Calculated properties

With PET-OMat-S (machine-learned potential), we obtain for Cd4Cu intermetallic (space group I4/mmm, #139) an elastic constant C44 of 2.23 GPa and a Poisson's ratio (Hill average) of 0.439.